[r2SCAN+rVV10//rev-vdW-DF2] reaction dmap* → CH3CHCH2N(CH3)CH3* + O* on Ni/Si-terminated NiSi(010) (axes b < a < c), dmap: 1-dimethylamino-2-propoxide (remark: the same calculation in rev-vdW-DF2 missed its lab check): activation barrier relative to the adsorbed reactant = 1.46 eV